Calculations on a F_O center in SrWON2 [No. 1] (position 1a, x/a = 0.49, y/b = 0.0, z/c = 0.04) with HSE06 (remark: further charges may be stable) yield a transition level (-/+) above E_v of 1.35 eV and a transition level (-/+) below E_c of 0.05 eV.
Calculations on Co on Al's site in Ca3AlP3 [Pnma] with HSE06 yield an acceptor level (-/0) above E_v of 0.14 eV, an acceptor level (-/0) below E_c of 1.42 eV, a double acceptor level (2-/-) above E_v of 1.55 eV and a double acceptor level (2-/-) below E_c of 0.01 eV.